Calculated properties

- tetragonal perovskite barium metatitanate, Ar_{i}, dopant-favourable growth limit, μ_Ar − μ_Ar(elemental) = 0 eV: r2SCAN with HSE06 band edges (remark: the perfect host is probably unstable at 0 K; a lower state may be missing; not checked against measurements) charge-state +1 formation energy (EF at the VB maximum) 6.25 eV
- Pb2ZrTiO6 [R3m], interstitial Fe, with the pure elements as reservoirs: HSE (remark: a lower state may be missing; a hybrid suits this metal reservoir poorly; not checked against measurements) charge-state +1 formation energy (EF at the VB maximum) -0.39 eV, charge-state 0 formation energy (EF at the VB maximum) 2.75 eV
- B4C [Cm], interstitial Si, in the growth that favours it most, with chemical potentials relative to the elements of -0.08 eV for Si: r2SCAN with HSE06 band edges (remark: a lower state may be missing; not checked against measurements) charge-state -3 formation energy (EF at the VB maximum) 15.69 eV
- MgZnSe2 [P-4m2], interstitial K, an ordered alloy, in the growth that favours it most, with chemical potentials relative to the elements of -1.44 eV for K: r2SCAN+rVV10 with HSE06 band edges (remark: a lower state may be missing; not checked against measurements) charge-state +1 formation energy (EF at the VB maximum) 0.71 eV, charge-state 0 formation energy (EF at the VB maximum) 3.28 eV, formation energy (EF = Eg/2) 2.18 eV